Simulation summary

orthorhombic KSCN(112) surface | the study of adsorption in HSE06 (starting from r2SCAN's structures) | E_ads(H) from HSE06 1.43 eV
Hf2TiN (space group #71) | r2SCAN | rigidity modulus 90 GPa | Young's modulus E 229 GPa